Simulation summary

## LaPtAl3 (space group I4mm, No. 107)
BLYP results
formation energy per atom: -0.96 eV per atom

## Ba2PtCu (space group Amm2, No. 38)
MACE-MPA-0 (machine-learned potential) results
incompressibility: 30 GPa